DFT results

Within vdW-DF2, Ru replacing Al (Ru(Al)) (site 1 of 4) in kyanite (Al₂O₅Si) (1 out of 8) (remark: doubtful: it includes the strain energy of another functional's geometry) is found to have a substitution energy of 6.9 eV.